r2SCAN gives ZnGa2GeN4 (I-42m, #121) a mean κ_lat (T = 300 K) of 83.60 W/mK, a 300 K lattice thermal conductivity (LTC) transverse to the c axis of 82.27 W/mK, a κ_L along the c axis at 300 K of 86.26 W/mK and an isotropic average of the lattice thermal conductivity tensor at 300 K in the absence of isotopic disorder of 93.14 W/mK.